Simulation summary

We ran PBEsol on RuAl (CsCl prototype), Σ3 (112)[11̄0] symmetric tilt grain boundary, Si on Al site (one solute atom per 0.87 nm²) (remark: not checked against measurements) and found that its solute binding energy at the most stable site relative to a substitutional site in bulk RuAl, negative if bound is 0.07 eV.